Computed values

Compound & Space group & Case & Method & Remark & Result \\
\hline
Si$_2$CGe & #156 & neutral Si vacancy (site 5 of 6), periodic cell with 36 atoms & revTPSS & - & D(E) averaged from about 0.4 eV below to about 0.4 eV above E$_F$ 0.252 states/eV per atom \\
HfZrS4 & P-3m1 & - & HSE06@PBE & - & calculated largest gap near E$_F$ 1.870 eV; calculated energy gap between occupied and unoccupied states 1.870 eV \\
VTiHf$_2$O$_8$ & #6 & - & PBE & - & largest single-site spin moment (m$_{max}$) 0.940 Bohr magnetons \\
In3Ga2AlN6 & Cm & neutral Ga vacancy (site 2 of 2), 36-atom cell & LDA & - & total magnetization of the cell 2.932 Bohr magnetons; largest single-site spin moment (m$_{max}$) 0.693 Bohr magnetons \\
GaAl2As3 & Imm2 & Si substituting for Al, 10% Si & PBE+D3 & - & calculated largest gap near E$_F$ 1.094 eV; calculated energy gap between occupied and unoccupied states 0.000 eV \\
Re$_2$HfS$_3$Se$_3$ & - & 2D slab & WC & doubtful: it includes the strain energy of another functional's geometry & mixing enthalpy ΔH$_{mix}$ with respect to HfSSe and ReSSe in the same 2D structure -221.9 meV per atom \\
RuIr & P-6m2 & (11-20) surface, 8.1 Å film & PBEsol & - & γ$_{surf}$ 3.72 J m-2 \\
Ni$_2$LaP$_2$(100) surface & #139 & 5.9 Å slab & LDA & doubtful: it includes the strain energy of another functional's geometry & γ$_{surf}$ 1.65 J m-2 \\
ZrSeTe & #156 & 2D slab, N = 3 layers & LDA & - & cleaving energy 0.26 J m-2 \\
zinc silicon nitride(11$\bar{2}$0) surface & #156 & 6.2 Å slab & SevenNet-l3i5 (machine-learned potential) & - & γ$_{surf}$ 1.04 J m-2 \\
ordered Ba$_{0.5}$Sr$_{0.5}$NbO$_3$ & #123 & - & r²SCAN & - & calculated energy band gap 0.00 eV \\
GaLiAsI(11$\bar{2}$0) surface & #160 & 6.2 Å slab & PBE+D3 & - & electron affinity 4.12 eV \\